## S adatom on free-standing monolayer 2H-WSe2
dielectric-dependent range-separated hybrid r2SCAN results
remark: a charge is only barely stable
most stable charge state for EF at midgap: 0.00 e
largest stable q (signed): 0.00 e
lower limit of the stable charge-state range: -1 e

## 2×1-reconstructed silicon (001) surface passivated with hydrogen, reaction GeCl2(g) + H* → GeHCl2* (insertion in a surface bond) at a surface Si atom, computational cell spanning 2.36 nm^2
rev-vdW-DF2//r2SCAN+rVV10 results
remark: not checked against measurements
Ea (from the adsorbed state): 1.19 eV
ΔE‡ relative to separated reactants: 0.62 eV
activation energy of the backward reaction: 1.38 eV
effective activation barrier E_eff (maximum height of any state above any preceding state): 1.19 eV

## one added water molecule (whole or as two hydroxyls) in amorphous In-Zn oxide (In:Zn = 5:1), mean of void-adjacent sites
DD-PBE0 results
remark: a learned potential made the glass; not checked against measurements, and a related check on crystals missed
ΔE(molecule → 2 OH): -0.71 eV

## bare Ru(0001) surface, reaction HfCp(OMe)3 → C8H13HfO3* + H* (by C-H scission; HfCp(OMe)3 = (cyclopentadienyl)trimethoxohafnium) at a full inhibitor layer of butanethiol (bound by BuSH → C4H9S* + ½ H2; 5.7 per nm²), 1.57 nm² periodic slab model
r2SCAN+rVV10 results
remark: not checked against measurements; from a constrained structure, not a true saddle; the inhibitors move aside, over an unknown barrier
apparent barrier (transition state vs. separated reactants): 3.53 eV
Ea from the adsorbed state: 4.08 eV
transition-state energy difference between the inhibited and uninhibited surfaces (inhibited − uninhibited, each at its best site): 6.01 eV